Calculated properties

Crystal  Space group  Case  Functional  Mean phonon thermal conductivity κ$_{ph}$ at 300 K from the Peierls-Boltzmann equation with a learned interatomic potential [W/(m K)]  Maximum directional lattice thermal conductivity κ$_{lat}$ at T = 300 K (BTE with MLIP force constants) [W/(m K)]  κ$_{L}$ along the lowest-κ direction at 300 K (MLIP, BTE) [W/(m K)]  Ratio of κ$_{L}$ along the most conductive direction to that along the least conductive at 300 K (Boltzmann transport, ML interatomic potential)  Isotopically pure mean κ$_{L}$ at 300 K (MLIP, BTE) [W/(m K)]  MLIP-predicted mean relative line width of the phonon modes at 300 K from the Peierls-Boltzmann equation [%]
KBiTeSe  R3m  temperature: 300  Boltzmann equation in PET-MAD, on a structure that the potential relaxed and DFT didn't  1.13  1.30  0.78  1.66  1.13  5.75